Calculated properties

Task: estimate the RPBE ΔSCF on r2SCAN+rVV10 geometries result for a surface Ru atom (bonded to 9 Ru, and to C of the adsorbate; 1.2 Å below the adsorbate-free surface's top heavy atom) beside the adsorbed product of the step Pt(MeCp)Me3 → C9H15Pt* + H* (Pt(MeCp)Me3 dissociates at a C-H bond of the ring's methyl) on Ru(0001) slab with an ordered (2×2) overlayer of O adatoms in threefold hcp positions (¼ monolayer) (adsorbed at an areal density of 0.99/nm²) (remark: its lab check passed, but had no case like this; the product may have lower forms).
Answer: Ru 3d5/2 binding energy (referenced to the Fermi level, calibrated to one measured line) 279.58 eV and Ru 3d5/2 BE shift from the substrate signal -0.41 eV